Simulation summary

Compound	Method	Adsorption energy E_ads of O at 1/4 monolayer [eV]	ΔΦ at 1/4 ML [eV]	Swap energy of the two topmost layers of the oxygen-covered surface [eV/atom]
oxygen on a monolayer of Ni on Cu(111) at -4% strain	the mean of r2SCAN and BEEF-vdW	-2.41	0.74	0.32